DFT results

## ZnAlPS (R3m)
HSE06 results
magnetic moment: 0.00 μB/atom

## ThRu2Si2 (I4/mmm)
r²SCAN, for the best-conducting or the mean polarisation results
remark: above a zero of ε1 at 1.80 eV that is too damped to count
energy of the lowest plasmon for the best-conducting or the mean polarisation: 16.69 eV

## Al3BN4 (Cm), (010) surface
r2SCAN results
ionization potential: 5.46 eV

## Na2Ni3O5 (P-1), temperature: 300
r²SCAN+U results
remark: without scattering by spins
lattice thermal conductivity in its best direction at 300 K by the Boltzmann equation in r2SCAN+U: 10.64 W/(m K)
mean lattice thermal conductivity with one isotope of each element at 300 K by the Boltzmann equation in r2SCAN+U: 7.78 W/(m K)
lattice thermal conductivity along a at 300 K by the Boltzmann equation in r2SCAN+U: 7.09 W/(m K)
lattice thermal conductivity along b at 300 K by the Boltzmann equation in r2SCAN+U: 10.64 W/(m K)
lattice thermal conductivity along c at 300 K by the Boltzmann equation in r2SCAN+U: 7.10 W/(m K)

## MgCr2V2S8 (Imm2), (110) surface
r2SCAN results
ionization potential: 5.67 eV

## K2TeOF4 (Cmcm)
r²SCAN+rVV10 results
density: 3.68 g/cm³
energy above competing phases: 10 meV/atom
cohesive energy: 3.83 eV/atom

## CaCu2Ga2 (P4/nmm)
r2SCAN results
magnetic moment: 0.00 μB/atom

## Sc2WO6 (P4_2/mnm)
r2SCAN results
lattice thermal conductivity in its best direction at 300 K by the Boltzmann equation in r2SCAN: 10.46 W/(m K)